DFT results

Q: What does PBEsol ΔSCF on r2SCAN+rVV10 geometries give for an N atom (bonded to 2 C and Si, and to Si of the surface) of intact adsorbed SiMe3(NMe2) on bare NiSi(010), in the setting Pnma, whose b is the shortest axis (coverage 0.89 per nm²) (remark: not checked against measurements; the thin slab distorts; the surface is metastable, as it has a lower form)?
A: The core-level N 1s binding-energy shift (relative to N bonded to 2 C and Si in gaseous SiMe3(NMe2), after adding the adsorbate-free surface's work function) is 1.22 eV.

Task: estimate the r2SCAN-D4/SMD//B3LYP-D4 with no outer waters result for the aqueous equilibrium [Ti(H2O)7]⁴⁺ + Cl⁻ ⇌ [TiCl(H2O)5]³⁺ + 2 H2O (remark: the same calculation in ωB97M-V/SMD missed its lab check; the method's mean absolute error on like measurements is 8.8 log units).
Answer: log10 of the binding constant at 25 °C 17.2

Task: estimate the harmonic transition-state theory on RPBE//rev-vdW-DF2 result for Al–I bond scission of AlI* to Al* + I* over Mo(110).
Answer: log10 of the forward rate constant in s⁻¹ (200 °C) 12.0, log10 of the forward rate constant in s⁻¹ (300 °C) 12.0, log10 of the forward rate constant in s⁻¹ (400 °C) 12.1, log10 of the backward rate constant in s⁻¹ (300 °C, per site at unit coverages) 8.2 and log10 of the reaction probability per collision from the gas (300 °C) 0.0

Q: What does rev-vdW-DF2 give for the reaction Nb(N(CH3)2)* + H* → Nb* + HN(CH3)2* on Si-terminated NbSi2(10-12) (remark: this method puts whole depositions too far uphill; the surface itself rearranges)?
A: The reaction energy (each species adsorbed separately) is 0.81 eV.